[HSE06 on r²SCAN geometries] a-InGaZnO4 (low density, 4.75 g/cc), O atom (of those within 4 Å) whose 1s level changes most at an O vacancy holding two H (charge 0) (remark: such values missed their lab check; a learned potential made the glass): absolute value of C_Q(¹⁷O), averaged over 8 sites = 4.24 MHz, lower end of the range of ¹⁷O C_Q magnitudes across 8 sites = 2.41 MHz, maximum absolute nuclear quadrupole coupling constant C_Q of oxygen-17 among 8 sites = 5.48 MHz, spread (1 s.d.) in the absolute value of the nuclear quadrupole coupling constant C_Q of ¹⁷O among 8 sites = 1.22 MHz